{"formula": "O adatom on Ru(0001) already carrying 3.9 C atoms/nm²", "case": "lateral cell area: 1.02 nm²", "xc": "rev-vdW-DF2", "remark": "the layer rearranges into a higher form than its reference, and a lower one may exist; the search may have missed a lower arrangement of the layer", "q_Bader(ads) [e]": -0.82, "change in surface work function after adsorption [eV]": 0.15, "top harmonic vibrational frequency of the adsorbed species [cm-1]": 527}
{"formula": "NH3 on Mo(110) with 12.5 preadsorbed NH per nm²", "case": "lateral cell area: 1.12 nm²", "xc": "rev-vdW-DF2", "q_Bader(ads) [e]": 0.04, "change in surface work function after adsorption [eV]": -0.33, "top harmonic vibrational frequency of the adsorbed species [cm-1]": 3413}